LDA run on trigonal Al6In2S3Se3Te2 (space group P3m1, No. 156) finished: In8Te2Se3S3–Al8Te2Se3S3 mixing energy (P3m1 endmembers as reference) = 19.62 meV/atom